compound	method	mass density [g/cm³]	mean nearest-neighbour distance [Å]	cell parameter a [Å]	smallest separation between any aluminum atom and another atom [Å]	experimental value
Al	r²SCAN	2.813	2.824	3.994	2.824	density = 2.7 g/cm³ (fcc), a = 4.05 Å